First-principles data

In-Zn-O in the amorphous phase (In:Zn at. ratio 1:2), random O atom, defect-free; r²SCAN with a full core hole (remark: such values missed their lab check; a learned potential made the glass); 1σ spread of the O K-edge absorption centroid over 56 sites 0.23 eV; mean O K-edge absorption centroid energy of the 4 O atoms bonded to 2 In and 1 Zn (window 528–548 eV, broadening 1 eV, energy scale calibrated to the measured peak of ZnO) 538.19 eV; mean O K-edge absorption centroid energy of the 17 O atoms bonded to 2 In and 2 Zn (window 528–548 eV, broadening 1 eV, energy scale calibrated to the measured peak of ZnO) 538.46 eV; mean O K-edge absorption centroid energy of the 6 O atoms bonded to 3 In and 1 Zn (window 528–548 eV, broadening 1 eV, energy scale calibrated to the measured peak of ZnO) 538.40 eV; mean O K-edge absorption centroid energy of the 19 O atoms bonded to 1 In and 3 Zn (window 528–548 eV, broadening 1 eV, energy scale calibrated to the measured peak of ZnO) 538.38 eV; E_centroid (O K-edge XAS, 528–548 eV, 1 eV broadening, calibrated to expt. ZnO peak, avg. of the 3 sites bonded to 4 Zn) 538.61 eV